Task: estimate the r²SCAN+U result for Na3FeRh2O6 (C2/m).
Answer: conduction-band effective mass 40.00 m_0

Q: What does r²SCAN+rVV10 give for CeSbBr6 (C2/m, monoclinic)?
A: The conduction-band effective mass is 4.00 m_0.

Q: What does r²SCAN+rVV10 give for Cs4Pm3TmS8 (R-3m, rhombohedral)?
A: The conduction-band effective mass is 0.53 m_0.

Q: What does r²SCAN+rVV10 give for CsPuS2 (R-3m)?
A: The conduction-band effective mass is 9.60 m_0.

Task: estimate the r²SCAN result for K3Y2BiO6 (C2/m).
Answer: conduction-band effective mass 4.40 m_0

Q: What does r²SCAN give for Tl2Cd2TeO6 (C2/m, monoclinic)?
A: The conduction-band effective mass is 0.27 m_0.

Q: What does r²SCAN give for NaTlSiO4 (Pnma, orthorhombic)?
A: The conduction-band effective mass is 0.42 m_0.

Task: estimate the r²SCAN+rVV10 result for PdSnS3 (C2/m, monoclinic).
Answer: conduction-band effective mass 0.46 m_0

Q: What does r²SCAN+rVV10 give for C7H5BrO3 (P-1, triclinic)?
A: The conduction-band effective mass is 3.80 m_0.

Q: What does r²SCAN+rVV10 give for BaLaCuSe3 (Cmcm, orthorhombic)?
A: The conduction-band effective mass is 0.63 m_0.

Q: What does r²SCAN give for NaTl3Cr2O8 (P-3m1)?
A: The conduction-band effective mass is 2.00 m_0.

Task: estimate the r²SCAN result for NaP7 (I41/acd, tetragonal).
Answer: conduction-band effective mass 1.90 m_0

Task: estimate the r²SCAN result for RbPbPaO5 (C2/c, monoclinic).
Answer: conduction-band effective mass 0.99 m_0

Q: What does r²SCAN+U give for Ca2TiReO6 (P21/m, monoclinic)?
A: The conduction-band effective mass is 3.30 m_0.

Task: estimate the r²SCAN+rVV10 result for C12H10O2 (P21/c, monoclinic).
Answer: conduction-band effective mass 2.60 m_0

Q: What does r²SCAN+rVV10 give for GaAlTeS (P3m1)?
A: The conduction-band effective mass is 0.54 m_0.